Computed values

Q: What does r2SCAN meta-GGA give for hexagonal LiCaP in #194?
A: The atomic volume is 19.2 Å^3/atom.

Task: estimate the G0W0 with the Bethe-Salpeter equation (from r²SCAN) result for β-BBO (BaB₂O₄).
Answer: calculated optical energy gap from BSE on top of G0W0 6.96 eV, lowest zero-momentum exciton energy EX (G0W0/BSE) 7.05 eV and calculated electron–hole binding energy counted in the optical gap E_opt 0.92 eV
In experiments on it, the band gap is 6.2 eV (β).

Task: estimate the r²SCAN+rVV10 result for monoclinic CuTaF₈ in #13.
Answer: formation energy per atom -2.75 eV/atom

Task: estimate the r²SCAN+rVV10 result for Nb3MnP4 in P-6m2.
Answer: theoretical density 6.10 g cm⁻³, signed distance to the hull of all other phases (positive above) 11 meV per atom, cohesive energy 5.73 eV/atom and electronic DOS g(EF) 0.27 per eV per atom

Q: What does r2SCAN meta-GGA give for tetragonal Co₂Pd₅TlAs₂ in #139?
A: The atomic volume is 15.5 Å^3/atom.

Task: estimate the r²SCAN+U result for triclinic RbCo₅Ti₅F₃₆ in #2.
Answer: formation energy per atom -2.94 eV/atom

Task: estimate the HSE06 hybrid DFT result for trigonal K₃Sr₇V₃O₁₂(SO₄)₃F₂ in #143.
Answer: calculated energy gap 5.88 eV

Task: estimate the r2SCAN meta-GGA result for hexagonal BaB₂ in #194.
Answer: formation energy per atom -0.25 eV/atom

Task: estimate the r2SCAN meta-GGA result for tetragonal FeGa₂Al in #136.
Answer: theoretical density 5.98 g cm⁻³ and cohesive energy 3.60 eV/atom

Task: estimate the r²SCAN+DMFT at 600 K with a fixed double counting result for MoPd5Te in P4/mmm (double counting: fixed, bands: r2scan, kelvin: 600).
Answer: minimum of the magnetic-ion character at the VBM and at the CBM (DMFT, 0 if gapless or if the gap is set by a wide band) 0.00 %

Q: What does r2SCAN meta-GGA give for CuSi3 in C2/m?
A: The atomic volume is 17.6 Å^3/atom.

Task: estimate the r²SCAN+rVV10 result for orthorhombic ZnAuF₃ in #29.
Answer: calculated smallest direct gap 0.89 eV

Q: What does r²SCAN+U give for triclinic CuNi₂CrO₆ in #2?
A: The theoretical density is 5.20 g cm⁻³ and the signed distance to the hull of all other phases (positive above) is 78 meV per atom.

Task: estimate the HSE06 hybrid DFT result for rhombohedral Ba₂TaV₃O₃F₁₈ in #155 (spin-paired calculation).
Answer: calculated energy gap 5.85 eV

Q: What does r²SCAN+U give for orthorhombic FrFe₂Cl₇ in #62?
A: The calculated smallest direct gap is 1.94 eV.

Q: What does r2SCAN meta-GGA give for AuAl5Si4 in Cmcm?
A: The formation energy per atom is 0.03 eV/atom.

Task: estimate the r2SCAN meta-GGA result for Ta(BF4)F4 in C2/m.
Answer: theoretical density 3.61 g cm⁻³, signed distance to the hull of all other phases (positive above) 29 meV per atom and cohesive energy 5.37 eV/atom

Task: estimate the r²SCAN+U result for tetragonal NiIrSbO₆ in #102.
Answer: stabilisation energy of spiral magnetic order with respect to the lowest-energy collinear order 0.0 meV per magnetic atom, proportion of the spin-twist energy penalty cancelled by competing interactions 0.00 %, canting angle from collinear alignment of the spin spiral's closest spins that rotate relative to each other 0.00 ° and turn angle per unit length of the magnetic spiral 0 ° per nm

Q: What does r²SCAN+rVV10 give for monoclinic CuAu₅Se₃ in #11?
A: The theoretical density is 11.50 g cm⁻³, the signed distance to the hull of all other phases (positive above) is 40 meV per atom, the cohesive energy is 3.52 eV/atom and the electronic DOS g(EF) is 0.15 per eV per atom.

Q: What does r2SCAN meta-GGA give for orthorhombic Sn₅Si in #44?
A: The formation energy per atom is 0.07 eV/atom.

Q: What does r2SCAN meta-GGA give for orthorhombic BaTiO in #63?
A: The atomic volume is 25.8 Å^3/atom.

Task: estimate the r2SCAN meta-GGA result for triclinic SrCuScF₆ in #2.
Answer: theoretical density 4.16 g cm⁻³, signed distance to the hull of all other phases (positive above) 83 meV per atom and cohesive energy 5.21 eV/atom

Q: What does r2SCAN meta-GGA give for orthorhombic LaV₂Ag in #51?
A: The formation energy per atom is -0.08 eV/atom.

Q: What does r2SCAN meta-GGA give for rhombohedral Zr₃Ti₂Mn₃ in #160?
A: The maximum local magnetic moment is 3.32 μ_B, the magnetization is 0.12 T and the magnitude of the spin polarisation of the Fermi-level density of states is 13 %.